Simulation summary

r2SCAN on HSE06 geometries run on monoclinic ZrO2 (P21/c), F on O's site next to N on O's site, charge -1, spin 1/2, on the O site with 4 Zr at a mean 2.21 Å and the O site with 3 Zr at a mean 2.09 Å, about C1 symmetry, nucleus: Zr with 7 O at 2.05 to 2.30 Å, 3.3 Å from the atom with the most spin (remark: not checked against measurements) finished: ⁹¹Zr nuclear quadrupole coupling constant (NQCC) = -21.2 MHz
PBEsol on HSE06 geometries run on HZO (HfZrO₄) (No. 7), W-vacancy pair (W_{Hf}–V_{O}), polar orthorhombic phase, Hf and Zr in alternate (001) planes, charge +1, spin 1/2, on the O site with 2 Hf and 2 Zr at a mean 2.19 Å, about C1 symmetry, nucleus: Zr with 6 O at 2.03 to 2.34 Å, 3.35 Å from the atom with the most spin (remark: not checked against measurements; the sign means little, as η is near 1) finished: ⁹¹Zr nuclear quadrupole coupling constant (NQCC) = -26.0 MHz